{"formula": "α-cristobalite SiO2 (101) with silanol number α_OH = 4.9 nm⁻² (single silanols)", "case": "N atom (in C6H19GaN3; bonded to H, 2 C and Ga; donating an H bond to O) of reacted Ga(NMe2)3 (turned into C6H19GaN3 (with H from the slab, on O)), at a coverage of 0.61/nm²", "xc": "PBEsol ΔSCF on r²SCAN+rVV10 geometries", "remark": "its lab check passed, but had no case like this; other products may be lower", "core-level N 1s binding energy (from the vacuum level of the adsorbate-free surface, calibrated to one measured line) [eV]": 406.41}
{"formula": "HfO2 (amorphous, 6.7 surface OH per nm²)", "case": "N atom (bonded to N, and to Hf of the surface) of intact adsorbed N2O, at a coverage of 0.84/nm²", "xc": "r²SCAN ΔSCF on r²SCAN+rVV10 geometries", "remark": "its lab check passed, but had no case like this; one small patch, and a learned potential made the glass; less sure, as electrons probably drifted into a level that the hole pulls down", "core-level N 1s binding energy (from the vacuum level of the adsorbate-free surface, calibrated to one measured line) [eV]": 406.60}
{"formula": "bare Ir(111)", "case": "N atom (bonded to 2 C and Hf, and to Ir of the surface; one of 3 alike) of intact adsorbed HfCp(NMe2)3, coverage 0.98 per nm²", "xc": "RPBE ΔSCF on r²SCAN+rVV10 geometries", "remark": "its lab check passed, but had no case like this", "core-level N 1s binding energy (from the Fermi level, calibrated to one measured line) [eV]": 398.89}
{"formula": "bare AlN(10-10)", "case": "surface N atom (bonded to 3 Al, and to Mo of the adsorbate; 0.1 Å above the adsorbate-free surface's top heavy atom) beside intact adsorbed MoO2Cl2, coverage 1.08 per nm²", "xc": "PBEsol ΔSCF on r²SCAN+rVV10 geometries", "remark": "its lab check passed, but had no case like this; partly dissociated, with a bond stretched by over 18%; at best metastable, as a reacted form is lower", "core-level N 1s binding energy (from the vacuum level of the adsorbate-free surface, calibrated to one measured line) [eV]": 402.41, "core-level N 1s binding-energy shift (relative to the substrate's own line) [eV]": 1.05}
{"formula": "amorphous HfO2 between TiN(001) electrodes with 5.2 more O per nm²", "case": "N atom (bonded to 1 C at 1.32 Å, 2 Ti at 2.05 to 2.10 Å and 1 Hf at 2.28 Å; bonded to the added C; 1.2 Å outside the electrode's outer plane) at interstitial C (in the electrode's outer plane) in a stack", "xc": "LAK ΔSCF on r²SCAN geometries", "remark": "atoms' shifts narrowly missed their lab check; one small model of the interface; the stack has a lower, rebuilt form; includes a wider rearrangement of the stack; atoms move off their sites", "core-level N 1s binding energy (from the Fermi level, calibrated to one measured line) [eV]": 396.88, "core-level N 1s binding-energy shift (relative to the mean line inside the electrode without the defect) [eV]": -0.36}
{"formula": "amorphous Si3N4 slab terminated by NH2 (4.3 nm⁻²) and NH (4.3 nm⁻²)", "case": "surface N atom (bonded to H and Si, and to Si of the adsorbate; 0.3 Å below the adsorbate-free surface's top heavy atom) beside reacted SiHMe3 (split into C3H9Si (on N) and H (on Si)), at a coverage of 0.86/nm²", "xc": "PBEsol ΔSCF on r²SCAN+rVV10 geometries", "remark": "its lab check passed, but had no case like this; one small patch, and a learned potential made the glass; the surface is metastable, as it has a lower form; other products may be lower", "core-level N 1s binding energy (from the vacuum level of the adsorbate-free surface, calibrated to one measured line) [eV]": 401.54, "core-level N 1s binding-energy shift (relative to the substrate's own line) [eV]": 0.37}
{"formula": "adsorbate-free Mo (110) facet", "case": "N atom (bonded to N and O, and to 2 Mo of the surface) of intact adsorbed N2O, at a coverage of 0.89/nm²", "xc": "r²SCAN ΔSCF on r²SCAN+rVV10 geometries", "remark": "at best metastable, as a reacted form is lower", "core-level N 1s binding energy (from the Fermi level, calibrated to one measured line) [eV]": 399.82}
{"formula": "clean Si(100)-p(2×2) surface with asymmetric dimers", "case": "N atom (bonded to 2 H and C, and to Si of the surface) of intact adsorbed aniline, at a coverage of 0.85/nm²", "xc": "r²SCAN ΔSCF on r²SCAN+rVV10 geometries", "core-level N 1s binding energy (from the vacuum level of the adsorbate-free surface, calibrated to one measured line) [eV]": 406.58}
{"formula": "bare (10-10) face of GaN", "case": "N atom (bonded to 2 H and C, and to Ga of the surface; donating an H bond to N) of intact adsorbed aniline, at a coverage of 1.01/nm²", "xc": "r²SCAN ΔSCF on r²SCAN+rVV10 geometries", "remark": "its lab check passed, but had no case like this", "core-level N 1s binding energy (from the vacuum level of the adsorbate-free surface, calibrated to one measured line) [eV]": 405.76, "core-level N 1s binding-energy shift (relative to the substrate's own line) [eV]": 3.97, "initial-state part of the N 1s shift (relative to the substrate's own line) [eV]": 2.51, "final-state (screening) part of the N 1s shift (relative to the substrate's own line) [eV]": 1.46}
{"formula": "bare (110) face of NiAl", "case": "N atom (bonded to N and O, and to Ni of the surface) of intact adsorbed N2O, at a coverage of 1.08/nm²", "xc": "PBEsol ΔSCF on r²SCAN+rVV10 geometries", "remark": "its lab check passed, but had no case like this; at best metastable, as a reacted form is lower", "core-level N 1s binding energy (from the Fermi level, calibrated to one measured line) [eV]": 399.70}
{"formula": "adsorbate-free W (110) facet", "case": "N atom (in C6H15NSi; bonded to 2 C and Si, and to W of the surface) of reacted SiH3(NiPr2) (split into C6H16NSi (on W) and H (on W)), at a coverage of 0.88/nm²", "xc": "RPBE ΔSCF on r²SCAN+rVV10 geometries", "remark": "its lab check passed, but had no case like this; other products may be lower", "core-level N 1s binding energy (from the Fermi level, calibrated to one measured line) [eV]": 398.61}
{"formula": "adsorbate-free Rh (111) facet", "case": "N atom (in C4H12N2Si; bonded to 2 C and Si, and to Rh of the surface) of reacted SiH2(NMe2)2 (split into C4H12N2Si (on Rh) and 2 × H (on Rh)), at a coverage of 1.01/nm²", "xc": "r²SCAN ΔSCF on r²SCAN+rVV10 geometries", "remark": "its lab check passed, but had no case like this; other products may be lower", "core-level N 1s binding energy (from the Fermi level, calibrated to one measured line) [eV]": 398.88}